Simulation summary

Crystal	System	Functional	Remark	Result
process SiH₂(NH₂)(SiH₃) + H₂O₂ → SiH₂(NH₂)(OSiH₃) + H₂O in the aqueous phase	solutes in molecular (undissociated) form, 1 M in pure water, implicit solvation only	ωB97M-V/SMD//B3LYP-D4	checked against only a few measurements	ΔrG(25 °C) -534.8 kJ/mol; electronic reaction energy -551.6 kJ/mol
rutile cell of 16 TiO₂ formula units in which 2 Sc and 1 Mo occupy Ti sites	lowest-energy ordering among those sampled, stress-free, SG Fmm2, parent rutile axes labelled so that a ≤ b	r2SCAN+rVV10	not checked against measurements; the rutile cell can't hold a distortion that may lower it; functionals give different space groups; the cell is polar, so this may be a frozen ferroelectric's response; undoped rutile TiO2 comes out much too soft; includes local shifts around the defects	ionic polarization calculated from formal charges 1.7 μC/cm2
H elimination from adsorbed Ru(C₆H₆)(chd), giving Ru(cyclo[CCHCHCHCHCH])(chd)* and H*, on Ru(0001) at a C₆H₆ precoverage of 1.3 nm⁻²	1.59 nm² cell, chd: 1,3-cyclohexadiene	harmonic transition-state theory on r2SCAN+rVV10//rev-vdW-DF2	the same calculation in rev-vdW-DF2 missed its lab check on clean surfaces' barriers; an adsorbate's ring lies on the surface, and has nearly left its metal; the barrier may be too high, as the path starts above the reactants' lowest state	log10 of the reverse rate constant in s⁻¹ at 300 °C, per site at unit coverages -15.1
amorphous In-Ga oxide (In:Ga = 1:5)	O atom (bonded to 1 In and 2 Ga; 3.25 Å from the defect) at interstitial H (charge +1; as a hydroxyl; nearest metals Ga at 2.3 Å, Ga at 2.5 Å, In at 2.8 Å, Ga at 2.8 Å and In at 3.3 Å)	r2SCAN meta-GGA	such values missed their lab check; a learned potential made the glass; includes a lasting rearrangement of the glass	¹⁷O C_Q 4.38 MHz; asymmetry parameter η of the electric field gradient tensor 0.54
transition state of the gas-phase ligand exchange Ru(EtCp)(dmpd) + AlCl3 → Ru(EtCp)Cl + Al(dmpd)Cl2	singlet path, step 1 of 2; dmpd: 2,4-dimethylpentadienyl	ωB97X-D3(BJ)	-	Al-C internuclear distance for the bond formed in going from reactants to products 2.00 Å; Mayer bond index of the Al-C bond that the reaction creates 0.85
decomposition of surface-bound MoOCl₄ to surface-bound MoOCl₃ and Cl on Mo(321) with 10.8 coadsorbed O atoms per nm²	surface cell area 1.11 nm²	optB88-vdW//rev-vdW-DF2	the same calculation in rev-vdW-DF2 missed its lab check on clean surfaces' barriers; the barrier may be too high, as the path starts above the reactants' lowest state; the layer rearranges into a higher form than its reference, and a lower one may exist; any barrier to entering the layer is left out	transition-state level on the energy profile, with the gas-phase reactant as zero -2.46 eV
a-SiO₂ with 1.4 free OH/nm²	one impact of a neutral 35 eV Ar atom, incidence along the surface normal, lateral distance 0.34 Å to the O atom 0.6 Å below the top and 1.46 Å to the Si atom 1.2 Å below the top, slab temperature 0 K, at peak projectile force	RPBE on r2SCAN geometries	not checked against measurements; one trajectory, not a mean; a learned potential made the glass	potential energy V (zero for the slab at rest with the projectile far away) 11.92 eV
HfO₂:La,Mo (12.5 and 6.25 cat%, respectively) in the monoclinic P21/c phase	zero pressure, one Hf₂₆La₄Mo₂O₆₄ SQS	HSE06 hybrid DFT	the monoclinic phase is strongly distorted	direction-averaged clamped-strain static permittivity 25.1; smallest principal static relative permittivity, strain-clamped 17.9; intermediate principal value of the clamped static dielectric tensor 27.3; highest principal static relative permittivity at constant strain 30.1
w-AlN	nearest-neighbor C(N)–B(Al) pair, charge +2, spin 1/2, about Cs symmetry, nucleus: Al with 3 N at 1.85 to 1.89 Å and 1 C at 2.33 Å, 2.33 Å from the atom with the most spin, mean of 2 alike	PBEsol on HSE06 geometries	-	²⁷Al CQ 14.8 MHz; spin density integrated over the atom's Voronoi cell 0.046 electrons
reaction of TaCl₂F₃ with HCl to form TaCl₃F₂ and HF in the gas phase	-	CCSD(T)//ωB97X-D3(BJ)	the same calculation in ωB97M-V missed its lab check on transition metals' reaction enthalpies	enthalpy of reaction at 298 K 27.9 kJ/mol
anatase TiO₂ supercell of 16 formula units containing 4 P substituted for Ti and 1 Ti vacancy	minimum-energy configuration among those examined, no residual stress, sp. gr. P1, anatase parent-cell axes (a ≤ b), monodomain at constant strain and 0 K	DFT (PBEsol)	the same calculation in r2SCAN+rVV10 missed its lab check	lowest principal static dielectric constant 14.3; middle eigenvalue of the static dielectric tensor 17.7; maximum static dielectric eigenvalue ε_max 35.2
oxygen interstitial close to the amorphous HfO₂/amorphous In₃GaZn₂O₈ interface	in a-In₃GaZn₂O₈, 4.3 Å from interface 2, bonded to 2 In + 2 Zn for q = +2 and 3 In + 1 Zn for q = -2	TASK	one site in one model; the glass itself may hold the carrier; includes a wider rearrangement of the stack; the defect moves or rebonds away from this site; not converged with the cell's size; the same calculation in HSE06 missed its lab check	(+1/-2) charge transition level above the a-In₃GaZn₂O₈ VBM 0.40 eV